Task: estimate the PET-OMAD-S (machine-learned potential) result for ordered Ga0.5Al0.5N [P3m1, No. 156] (P3m1-type order, 38% pairs of dissimilar atoms).
Answer: total energy with respect to the P3m1 configuration with 25% unlike-atom pairs 0.281 meV atom⁻¹